The 193Ir Mössbauer spectrum of SrMg9Ir2 (I41/amd) was studied in r2SCAN, where its quadrupolar splitting for Ir equals -1.10 mm/s, its main component Vzz of the EFG tensor at Ir equals -6.57 ×10²¹ V/m² and its iridium electric field gradient (EFG) asymmetry parameter equals 0.72.
Within r²SCAN shifted to the HSE06 gap, Nb1 O6 Os1 Rb1 (Cm, #8) is found to have a linear absorption coefficient (direct transitions, 589 nm) of 14 per μm.
Within r²SCAN+rVV10, Co1 Cr1 Cs2 Se4 (Fddd, #70) is found to have a mean Bader atomic volume of cesium of 38.5 Å3, a mean Bader atomic volume of cobalt of 13.7 Å3, a mean Bader atomic volume of chromium of 11.8 Å3 and a mean Bader atomic volume of selenium of 38.1 Å3.
V3P6O20 (C2221) was studied in r²SCAN+U shifted to the HSE06 gap, where its linear absorption coefficient (direct transitions, 589 nm) equals 7.5 per μm.
Cu1 Hf1 Pt6 (P4/mmm, #123) was studied in r2SCAN, where its main component Vzz of the EFG tensor at Hf equals -3.39 ×10²¹ V/m², its Hf quadrupolar coupling magnitude equals 276 MHz and its max. NQR freq. (Hf) equals 59.1 MHz.
Cd4BeSe5 (I-4) was studied in r²SCAN+rVV10 and r²SCAN, where its m_pol (holes) equals 0.93 m0.
A neutral missing Ru atom in Ba3 In1 O9 Ru2 (P6_3/mmc, #194) (in the ruthenium-rich limit) was studied in r2SCAN (remark: ends as In on Ru's site beside a vacancy of In), where its net moment change equals 2 μB.
Br4 Cl3 Rb8 (C2/m, #12) was studied in r²SCAN+rVV10, where its calculated Eg equals 0.61 eV.
A neutral missing Bi atom in Bi1 Te2 Tl1 (R-3m, #166) (in the bismuth-rich limit) was studied in r²SCAN+rVV10 (remark: ends as Tl on Bi's site, 4.7 Å from a vacancy of Tl), where its E_f equals 1.78 eV.
Fe1 O4 Ru1 (I4_1md, #109) was studied in r²SCAN+U, where its largest gap in the vibrational density of states (VDOS) equals 12 cm^-1.
Within r²SCAN with spin–orbit coupling, Sn1 V1 Y1 (P4/nmm, #129) is found to have a MAE/V of 0.61 MJ/m³ and a MCA energy of 0.27 meV per magnetic atom.
Fe2 Ni3 Pt3 (Pmmm, #47) was studied in r²SCAN with spin–orbit coupling, where its Fe orbital magnetic moment (spin quantization axis along c) equals 0.079 μB and its orbital moment μL of Fe for b-axis magnetisation equals 0.074 μB.
C18H10F6 (P-1, #2) was studied in r²SCAN+rVV10 shifted to the HSE06 gap, where its refractive index n (λ = 589 nm) equals 2.77.
Within a dielectric-dependent hybrid with spin–orbit coupling, the KNbO3/LaGa0.5Lu0.5O3 heterojunction (substrate: KTaO3(001)) (remark: the hole barrier from the first layer into the second missed its lab check) is found to have a VBO (KNbO3 − LaGa0.5Lu0.5O3) of -0.039 eV.
Within r2SCAN, Ag1 Ga2 Y5 (I4/mcm, #140) is found to have a magnetic moment per atom of 0.00 μ_B/atom.
Ba1 N1 (P-1, #2) was studied in r²SCAN+rVV10, where its plasma frequency ωp equals 2.55 eV, its root-mean-square Fermi velocity equals 3.71 ×10⁵ m/s, its interconnect figure of merit ρλ equals 29.5 ×10⁻¹⁶ Ω m², its lowest Drude plasma frequency equals 0.84 eV, its largest principal value of ωp equals 3.91 eV and its product of resistivity and electron mean free path along the most favourable axis equals 13.0 ×10⁻¹⁶ Ω m².
Within r2SCAN, Hf1 Ir1 Sc2 (Cmcm, #63) is found to have a hafnium electric field gradient (EFG) asymmetry parameter of 0.85.
A randomly mixed alloy of Ge0.5Ir0.5O2 (P4_2/mnm, #136) was studied in r2SCAN, where its mixing enthalpy ΔH_mix equals 43.2 meV atom⁻¹, its mixing enthalpy interaction parameter equals 0.519 eV per shared site, its spin magnetisation per atom equals 0.06 μ_B/atom and its volume in excess of the Vegard's law prediction equals 0.8 %.
Within r2SCAN, amorphous W70B17Si13 (remark: a learned potential made the glass) is found to have a mean coordination number of 11.937 and a mean bond distance of 2.753 Å.
Within r²SCAN with spin–orbit coupling, C2 Fe1 K1 O6 (R-3, #148) is found to have a local orbital moment on Fe with [0.62 1 −0.95] as the spin quantisation axis of 0.016 μB and a local orbital moment on Fe with [−0.01 1 0.05] as the spin quantisation axis of 0.015 μB.
Within r2SCAN, recoil-free γ-ray resonance absorption by iridium-193 in Cs1 F6 Ir1 Ni1 (Imma, #74) is found to have a quadrupolar splitting for Ir of 1.82 mm/s, a main component Vzz of the EFG tensor at Ir of 11.8 ×10²¹ V/m² and an iridium electric field gradient (EFG) asymmetry parameter of 0.04.
Within r²SCAN with spin–orbit coupling, Ba1 Co1 Li2 O4 (I-42m, #121) is found to have a Co orbital magnetic moment (spin quantization axis along c) of 0.038 μB, an O orbital magnetic moment (spin quantization axis along c) of 0.002 μB, a Co orbital moment for magnetization along the a axis of 0.038 μB and an O orbital moment for magnetization along the a axis of 0.003 μB.
Within HSE06, Cu1 In2 S4 (I-4, #82) is found to have a max. abs. magnetic moment per Cu atom (within atomic spheres) of 0.55 μB and a max. abs. magnetic moment per S atom (within atomic spheres) of 0.11 μB.
Within r²SCAN shifted to the HSE06 gap, K2Os(OH)6 (P-1) is found to have a n (λ = 589 nm, E nearly ⊥ bc) of 1.76, a 589 nm refractive index for polarization 50° off the c-axis of 1.78 and a real part of the refractive index at 589 nm with the electric field 28° off the b axis of 1.83.
a cubic CaF2 (111)/monoclinic Bi2Se3O10 (110) junction was studied in r²SCAN+rVV10 with HSE06 band edges (remark: this method missed its lab check), where its CBO (CaF2 − Bi2Se3O10) equals 3.24 eV.
W incorporated on the Ta sublattice in Ge1 O6 Ta2 (Cc, #9) (4a site (0.33, 0.25, 0.03), most favorable growth conditions for the defect) was studied in r²SCAN with HSE06 band edges, where its formation energy in the +1 charge state with the Fermi level at the valence band maximum equals -1.21 eV, its formation energy in the 0 charge state with the Fermi level at the valence band maximum equals 1.04 eV and its formation energy in the -1 charge state with the Fermi level at the valence band maximum equals 3.71 eV.
Holes in the valence band of Ba5 Bi2 O10 (Cc, #9) was studied in r²SCAN with spin–orbit coupling (remark: The holes are so heavy that they may hop rather than move in bands, which the calculation assumes), where its largest ratio of power factor to scattering time at 300 K equals 1.5 ×10¹⁰ W/(m K² s), its largest ratio of power factor to scattering time at 600 K equals 2.5 ×10¹⁰ W/(m K² s) and its largest ratio of power factor to scattering time at 900 K equals 2.9 ×10¹⁰ W/(m K² s).
Cr3 O10 Sr4 (Cmce, #64) was studied in r²SCAN+U, where its energy above the ground-state hull equals 13 meV atom⁻¹ and its density equals 5.46 g/cm^3.
Recoil-free γ-ray resonance absorption by gold-197 in Au6 Ba2 Ga1 Si1 (Fm-3m, #225) was studied in r2SCAN, where its quadrupolar splitting for Au equals -3.36 mm/s, its main component Vzz of the EFG tensor at Au equals -31.7 ×10²¹ V/m² and its gold electric field gradient (EFG) asymmetry parameter equals 0.00.
Within r2SCAN, N2 O3 Ti3 (Cm, #8) is found to have an electron-polaron mass m_pol of 1.6 m0.
Within r2SCAN, recoil-free γ-ray resonance absorption by iridium-193 in Ba1 Ga2 Ir3 (P6/mmm, #191) is found to have a quadrupolar splitting for Ir of -2.34 mm/s, a main component Vzz of the EFG tensor at Ir of -15.2 ×10²¹ V/m² and an iridium electric field gradient (EFG) asymmetry parameter of 0.10.
Within r2SCAN, ZrNb(PO4)3 (R3c) (at 300 K) is found to have a cutoff frequency for 50% of the phonon heat transport in 100 nm grains of 100 cm^-1 and a cutoff frequency for 90% of the phonon heat transport in 100 nm grains of 285 cm^-1.